Calculated properties

r2SCAN meta-GGA gives AsCdO4Rb in P21/m a zz component of the Rb electric-field-gradient tensor in its principal axis system of -4.96 ×10²¹ V/m², a (Vxx − Vyy)/Vzz at the Rb site of 0.28, a Rb quadrupolar coupling constant CQ (absolute value) of 16.0 MHz, a highest zero-field quadrupole resonance frequency of the Rb nuclei of 8.12 MHz, a zz component of the Cd electric-field-gradient tensor in its principal axis system of -3.87 ×10²¹ V/m² and a (Vxx − Vyy)/Vzz at the Cd site of 0.22.
r2SCAN meta-GGA predicts that CoSe5Y6 in C2/m has a K0 of 67 GPa.
r2SCAN meta-GGA gives AgNiZn4 in C2/m a spectral extent of optical hyperbolicity of 0.00 eV and an average imaginary part of the interband relative permittivity (800–2500 nm) of 30.
r2SCAN meta-GGA predicts that BiNi2SbSr in P21/m has an avg. Bader charge (Sr) of 1.39 e, an avg. Bader charge (Ni) of -0.34 e, an avg. Bader charge (Bi) of -0.21 e and an avg. Bader charge (Sb) of -0.51 e.
r2SCAN meta-GGA predicts that LaCo9Ge4 in I4/mcm has a μ_La of -0.06 μB.
r2SCAN meta-GGA gives LiV2O6H in C2/c an E_hull of 41 meV/atom, an E_coh of 5.28 eV atom⁻¹ and a D_calc of 2.82 g/cm^3.
r2SCAN meta-GGA gives YAgIn3 in I4mm (remark: metallic, and in good metals electrons carry most of the heat) a B/G ratio of 2.46, a longitudinal speed of sound of 3.80 km s⁻¹, a shear sound velocity of 1.95 km s⁻¹, a mean sound speed of 2.19 km s⁻¹, a Debye temperature of 225 K and a minimal lattice thermal conductivity (k_min) of 0.51 W/m-K.
r2SCAN meta-GGA gives DyInMg in P-62m a real permittivity ε′ at 633 nm of -4.5 and an ε2 at 633 nm of 25.
HSE06 hybrid DFT gives Au2NaRbSe2 in Amm2 a calculated energy band gap of 2.36 eV.
r2SCAN meta-GGA predicts that Cu2SSe2Si in Cmc21 has a volume per atom of 19.5 Å³/atom.
r2SCAN meta-GGA gives Mg3Pd2RuSn3 in P-62m an abs. cross section per particle volume (small sphere in water, 400–700 nm) of 16 μm²/μm³ and an abs. cross section per particle volume (small sphere in water, 700–1350 nm) of 5.7 μm²/μm³.
r2SCAN meta-GGA predicts that La3YSn12 in P4/mmm has a La 5d electron count per atom (filled states) of 2.4, an occupied La 5d band center relative to the Fermi level of -2.99 eV, a La 4f electron count per atom (filled states) of 0.2, an occupied La 4f band center relative to the Fermi level of -1.19 eV, an Y 4d electron count per atom (filled states) of 2.2 and an occupied Y 4d band center relative to the Fermi level of -2.87 eV.
r2SCAN meta-GGA predicts that Pd6Sc5Ti in Immm has a heat of formation of -0.82 eV atom⁻¹.
r2SCAN meta-GGA predicts that RbEuO2 in R-3m has a Rb 4p electron count per atom (filled states) of 5.9, a centre of gravity of the occupied Rb 4p states with respect to the top of the valence band of -11.22 eV, a Eu 5d electron count per atom (filled states) of 1.2, a centre of gravity of the occupied Eu 5d states with respect to the top of the valence band of -2.70 eV, a Eu 4f electron count per atom (filled states) of 6.2 and a centre of gravity of the occupied Eu 4f states with respect to the top of the valence band of -1.19 eV.
r2SCAN meta-GGA predicts that InK3Na2O4 in P21/c has an O 2p electron count per atom (filled states) of 5.2 and a centre of gravity of the occupied O 2p states with respect to the top of the valence band of -0.73 eV.
r2SCAN meta-GGA gives GaIn4Mg4 in I4/mmm a bare plasma frequency ωpl of 7.25 eV, a Fermi-surface rms average of vF of 11.2 ×10⁵ m/s, a ρ0λ product of 11.1 ×10⁻¹⁶ Ω m², a plasma frequency along the direction where it is lowest of 7.14 eV, a largest intraband plasma frequency of 7.47 eV and a product of resistivity and electron mean free path along the most favourable axis of 10.2 ×10⁻¹⁶ Ω m².
r2SCAN meta-GGA gives Pd2PtV in P21/m a V 3d electron count per atom (filled states) of 3.7, an occupied V 3d band center relative to the Fermi level of -2.43 eV, a Pd 4d electron count per atom (filled states) of 9.3, an occupied Pd 4d band center relative to the Fermi level of -3.18 eV, a Pt 5d electron count per atom (filled states) of 8.9 and an occupied Pt 5d band center relative to the Fermi level of -3.94 eV.
r2SCAN meta-GGA gives O6PdSe2Sr in C2/c a shear elastic modulus of 18.4 GPa, a Young's modulus of 49.0 GPa, a Poisson's coefficient ν of 0.33, a D_calc of 4.68 g/cm^3, a bulk modulus B of 45.2 GPa and an AU of 3.5.
r2SCAN meta-GGA gives Ba3Ga5 in P63/mmc a Ba 5p electron count per atom (filled states) of 5.9, an occupied Ba 5p band center relative to the Fermi level of -14.37 eV, a Ga 4s electron count per atom (filled states) of 1.2, an occupied Ga 4s band center relative to the Fermi level of -6.19 eV, a Ga 4p electron count per atom (filled states) of 2.6 and an occupied Ga 4p band center relative to the Fermi level of -2.65 eV.
r2SCAN+rVV10 gives CeRb3S8Sm3 in R-3m an avg. Bader charge (Rb) of 0.82 e, an avg. Bader charge (Ce) of 1.97 e, an avg. Bader charge (Sm) of 1.96 e and an avg. Bader charge (S) of -1.29 e.
r2SCAN meta-GGA gives Ag3F4Li in Pmn21 a heat of formation of -1.59 eV atom⁻¹.
r2SCAN meta-GGA predicts that KLiMgS2 in I-4m2 has a volume per atom of 22.2 Å³/atom.
r2SCAN meta-GGA gives AgCHf3 in Cmcm a spectral extent of optical hyperbolicity of 0.00 eV and an average imaginary part of the interband relative permittivity (800–2500 nm) of 31.
r2SCAN+rVV10 shifted to the HSE06 gap gives C8H10Cu2I3NO2 in P-1 a long-wavelength refractive index of 1.98, a high-frequency dielectric constant ε∞ of 3.93, a n(589 nm) of 1.95, a Δn (long-wavelength limit) of 0.125, a Δn(589 nm) of 0.376 and a direct absorption onset at α = 1 μm⁻¹ of 1.39 eV.